First-principles data

magnesium copper tin sulfide (MgCu<sub>2</sub>SnS<sub>4</sub>) [I-4, #82] / CHGNet 0.3.0 (machine-learned potential) / V/N: 21.0 A^3/atom
PF5 [P63/mmc] / PBEsol+D3(BJ) / V/N: 12.0 A^3/atom